According to DFT (r2SCAN), Er3NiGaS7 (P63) has a vibrational Helmholtz free energy at 50 K of 36 meV per atom, a vibrational Helmholtz free energy at 100 K of 33 meV per atom, a vibrational Helmholtz free energy at 200 K of 16 meV per atom, a vibrational Helmholtz free energy at 298 K of -11 meV per atom, a vibrational Helmholtz free energy at 600 K of -136 meV per atom and a vibrational Helmholtz free energy at 1000 K of -361 meV per atom.
According to DFT (r2SCAN), La3ScO6 (Cmc21) has an average phonon frequency of the La atoms of 138 cm⁻¹, an average phonon frequency of the Sc atoms of 316 cm⁻¹ and an average phonon frequency of the O atoms of 352 cm⁻¹.
According to DFT (r2SCAN), orthorhombic calcium metastannate has a thermal expansion coefficient along the a axis at 300 K of 2.2 ppm/°C, an axial thermal expansivity (1/b)(db/dT) at 300 K of 9.7 ppm/°C and an α_c(300 K) of 12.1 ppm/°C.
At the DFT (r2SCAN) level, Zn3Ga2Se6 (R3) shows an average phonon frequency of the Zn atoms of 145 cm⁻¹, an average phonon frequency of the Ga atoms of 175 cm⁻¹ and an average phonon frequency of the Se atoms of 155 cm⁻¹.